DFT-HSE06 run on Mg6SSe5 in C2/m finished: calculated energy band gap = 2.8 eV
BLYP run on Nb6Cu3Ag in Amm2, orthorhombic, ε_biax = -2.25% in the (010) plane, all other strains zero finished: calculated energy band gap = 0.0 eV
vdW-DF3-opt1 run on Cd5ZnS5Se in P3m1 finished: calculated energy band gap = 0.9 eV
DFT (LDA) run on MgCo6P4 in P-6m2, hexagonal finished: calculated energy band gap = 0.0 eV
vdW-DF run on MgZnSi2N4 in I-4 finished: calculated energy band gap = 3.6 eV
evGW@r2SCAN run on LaBiO4 in C2/c, monoclinic finished: calculated energy band gap = 3.3 eV
HISS run on Fr2MoOBr5 in I4mm, tetragonal finished: calculated energy band gap = 3.3 eV
B3PW91 run on MgCdSn2Sb4 in I-4, tetragonal finished: calculated energy band gap = 0.8 eV